Simulation summary

Crystal & Symmetry & Method & Remark & Formation energy from the elements [eV/atom] \\
\hline
MoNb & Fd$\bar{3}$m & PET-OMat-S (machine-learned potential) & - & -0.06 \\
TaV5Si2 & P-4m2 & GGA-PBEsol & - & -0.45 \\
Cs2SnBr4I2 & I4/mmm & AM05 & doubtful: it includes the strain energy of another functional's geometry & -1.35 \\
Au2HgSiSSe3 & Cm & PBEsol+D3 & doubtful: it includes the strain energy of another functional's geometry & -0.16 \\
Fe$_2$Ir$_5$Ni$_2$ & C2/m & HSE & not the ground state; doubtful: it includes the strain energy of another functional's geometry & -0.08 \\
VCr3Ru4 & Im-3m & GGA-PBEsol & - & 0.11 \\
Ge$_2$Ru$_2$Sr & Fddd & LDA & doubtful: it includes the strain energy of another functional's geometry & -0.47 \\
CrPt$_{12}$V$_3$ & Im$\bar{3}$m & SevenNet-l3i5 (machine-learned potential) & - & -0.42 \\
AsPd$_3$Pt & C2/m & GGA-PBEsol & - & -0.26 \\
Ga$_2$Mg$_6$Pt & P$\bar{6}$2m & rev-vdW-DF2 & doubtful: it includes the strain energy of another functional's geometry & -0.29 \\
Nb$_2$O$_6$Sc & P2$_1$/c & MS-B86bl & doubtful: it includes the strain energy of another functional's geometry & -2.76 \\
Ge$_4$Si$_6$W$_5$ & I4mm & MS0 & doubtful: it includes the strain energy of another functional's geometry & -0.07 \\